Calculated properties

- low-cristobalite SiO2(101) with 4.9 single silanol groups per square nanometre, reaction O-WCl4* + AlEt3 → O-WEtCl3* + AlEt2Cl (ligand swap with a co-reactant; following O-H* + WCl5 → O-WCl4* + HCl; the grafted W is bonded to one O and one OH of the surface), cell cross-section 1.63 nm² parallel to the surface: r²SCAN+rVV10 (remark: not checked against measurements; a lower path may exist) activation barrier relative to the adsorbed state 0.17 eV, ETS relative to separated reactants -1.15 eV, energy barrier of the reverse surface reaction, from adsorbed products 0.94 eV, overall kinetic barrier for reaction and desorption (largest cumulative climb between any state and a later one) 1.30 eV